PBEsol on HSE06 geometries gives F incorporated on the O sublattice next to F incorporated on the O sublattice in θ-Al₂O₃ (charge +1, spin 1/2, on the O site with 3 Al at a mean 1.83 Å and the O site with 3 Al at a mean 1.79 Å, about C1 symmetry, nucleus: F with 3 Al at 1.84 to 1.98 Å, part of the defect, 1.9 Å from the atom with the most spin) (remark: this charge is never the stable one; in a test radical the isotropic part was over 25% off the all-electron value) an a_iso(¹⁹F) of 1592 MHz and an anisotropic hf coupling A_aniso of ¹⁹F (A∥ = A_iso + 2A_aniso) of 112 MHz. r2SCAN on HSE06 geometries predicts that Mg incorporated on the Si sublattice next to F at an interstitial site in 4H-SiC (4H polytype, charge +1, spin 1, on the quasi-cubic site of Si, about Cs symmetry, nucleus: F with 1 C at 1.45 Å and 1 Mg at 1.78 Å, part of the defect, 2.53 Å from the atom with the most spin) (remark: in a test radical the isotropic part was over 25% off the all-electron value) has an a_iso(¹⁹F) of 49.8 MHz and an anisotropic hf coupling A_aniso of ¹⁹F (A∥ = A_iso + 2A_aniso) of 21.2 MHz. PBEsol on HSE06 geometries predicts that F incorporated on the O sublattice next to an O monovacancy in zircon-type ZrSiO₄ (charge -2, spin 1/2, about Cs symmetry, nucleus: F with 2 Zr at 2.08 to 2.26 Å, part of the defect, 4.32 Å from the atom with the most spin) (remark: in a test radical the isotropic part was over 25% off the all-electron value) has an a_iso(¹⁹F) of -24.7 MHz and an anisotropic hf coupling A_aniso of ¹⁹F (A∥ = A_iso + 2A_aniso) of -2.51 MHz. DD-PBE0 on HSE06 geometries predicts that F on O's site next to Ga on Zr's site in monoclinic ZrO2 (space group P21/c) (charge -1, spin 1/2, on the O site with 3 Zr at a mean 2.09 Å, about C1 symmetry, nucleus: F with 2 Zr at 2.09 to 2.21 Å, part of the defect, 2.43 Å from the atom with the most spin) (remark: this charge is never the stable one) has an a_iso(¹⁹F) of 446 MHz, an anisotropic hf coupling A_aniso of ¹⁹F (A∥ = A_iso + 2A_aniso) of 32.7 MHz and a net spin within the atom's Voronoi cell of 0.046 electrons. PBEsol on HSE06 geometries gives Ca incorporated on the Hf sublattice next to F incorporated on the O sublattice in m-HfO₂ (charge 0, spin 1/2, on the O site with 3 Hf at a mean 2.08 Å, about C1 symmetry, nucleus: F with 2 Hf at 2.09 to 2.22 Å and 1 Ca at 2.23 Å, part of the defect, 2.94 Å from the atom with the most spin) (remark: this charge is never the stable one; in a test radical the isotropic part was over 25% off the all-electron value) an a_iso(¹⁹F) of -0.62 MHz and an anisotropic hf coupling A_aniso of ¹⁹F (A∥ = A_iso + 2A_aniso) of 3.47 MHz.